First-principles data

Na2Mn5As4 (I-42m) by r2SCAN+rVV10 → computed smallest valence-to-conduction band separation at the same k-point 1.10 eV
BeCoSiO4 (I212121) by r2SCAN+U → computed smallest valence-to-conduction band separation at the same k-point 3.77 eV
antimony sulfoiodide (SbSI) (P21/m) by r2SCAN+D4 → computed smallest valence-to-conduction band separation at the same k-point 1.82 eV [measured: SbSI (phase not stated): smallest direct gap = 2.03 eV (thermoabsorption)]
Ag2Y2MgTe5 (silver yttrium magnesium telluride) (R3m) by HSE → computed smallest valence-to-conduction band separation at the same k-point 2.25 eV